Calculated properties

Task: estimate the BLYP result for VCo3 (P63/mmc).
Answer: net spin moment 0.00 μ_B/atom